When a native O interstitial complexed with Hf incorporated on the Al sublattice (O$_\text{i}$–Hf$_\text{Al}$) in α-Al$_2$O$_3$ in R$\bar{3}$c (charge +2, spin 1/2, about C1 symmetry, nucleus: O with 4 Al at 1.89 to 1.95 Å, 2.27 Å from the atom with the most spin) is calculated with r²SCAN on HSE06 geometries (remark: in a test radical the isotropic part was over 25% off the all-electron value), the isotropic ¹⁷O hyperfine constant A$_{iso}$ is -9.75 MHz and the ¹⁷O dipolar hyperfine coupling T (A∥ = a$_{iso}$ + 2T) is -9.56 MHz.